crystal & symmetry & method & remark & result \\
\hline
AgGaOS & P2₁/c & r2SCAN meta-GGA & - & calculated smallest direct gap 1.075 eV \\
CoNi₅Ir & I4mm & r2SCAN meta-GGA & - & net moment 0.88 μB per atom \\
RbKZnTe & F4̄3m & r2SCAN meta-GGA & without LO-TO splitting & top optical phonon 100 cm⁻¹ \\
C₁₈H₁₂N₂Se₂ & C2 & HSEsol & - & calculated band gap 3.59 eV \\